Calculated properties

| Crystal | Symmetry | Theory | Result |
|---|---|---|---|
| MnGeTeO6 | P-31c, no. 163 | r2SCAN+U | ΔE to next VB (same spin) 0.00 eV |
| LiAg2US4 | P2/m | r2SCAN | ΔE to next VB (same spin) 0.40 eV |
| BaMnSe2 | P21/c | r2SCAN+rVV10 | ΔE to next VB (same spin) 0.04 eV |
| Ag3SrF6 | Cmmm, no. 65 | r2SCAN | ΔE to next VB (same spin) 0.06 eV |
| Nb2CuLaO7Cl | P4/mmm, no. 123 | r2SCAN | ΔE to next VB (same spin) 0.64 eV |
| CoNa2Cl4 | Pnma, no. 62 | r2SCAN+U | ΔE to next VB (same spin) 0.00 eV |
| NpY2Na3Se6 | C2/m, no. 12 | r2SCAN+rVV10 | ΔE to next VB (same spin) 0.00 eV |
| Ca2SnRuO6 | P21/c | r2SCAN | ΔE to next VB (same spin) 0.54 eV |
| TaMnBa4O8 | Cmmm, no. 65 | r2SCAN+U | ΔE to next VB (same spin) 1.11 eV |
| TiGaK2Cl6 | P-1, no. 2 | r2SCAN+U+rVV10 | ΔE to next VB (same spin) 0.27 eV |
| Fe2TlKCl8 | C2/m, no. 12 | r2SCAN+U+rVV10 | ΔE to next VB (same spin) 0.00 eV |
| LiHgPd2F8 | C2/m | r2SCAN | ΔE to next VB (same spin) 0.36 eV |
| MnK3O3 | P21/c, no. 14 | r2SCAN+U | ΔE to next VB (same spin) 0.00 eV |
| MnBaSbF | P4/nmm, no. 129 | r2SCAN+rVV10 | ΔE to next VB (same spin) 0.00 eV |
| NiZnP2O7 | P-1, no. 2 | r2SCAN+U | ΔE to next VB (same spin) 0.01 eV |
| FeZnBaF7 | P21/c, no. 14 | r2SCAN+U | ΔE to next VB (same spin) 0.00 eV |
| CrRb2Cl2F4 | I4/mmm, no. 139 | r2SCAN+U | ΔE to next VB (same spin) 0.00 eV |
| CuFr4Si2O7 | P-1, no. 2 | r2SCAN | ΔE to next VB (same spin) 0.76 eV |
| TcTlHBr6 | P1, no. 1 | r2SCAN+rVV10 | ΔE to next VB (same spin) 0.04 eV |
| ZrFeSbO6 | P312, no. 149 | r2SCAN+U | ΔE to next VB (same spin) 0.18 eV |
| CoFrBr3 | P63/mmc, no. 194 | r2SCAN+U+rVV10 | ΔE to next VB (same spin) 0.00 eV |
| URh2K2Se6 | C2/m, no. 12 | r2SCAN+rVV10 | ΔE to next VB (same spin) 0.01 eV |
| CeNaP4O12 | P21/c, no. 14 | r2SCAN+U | ΔE to next VB (same spin) 0.00 eV; energy offset to the valence-band maximum of the other spin channel 2.97 eV |
| Mn2Ca3N4 | Pnna, no. 52 | r2SCAN | ΔE to next VB (same spin) 0.13 eV |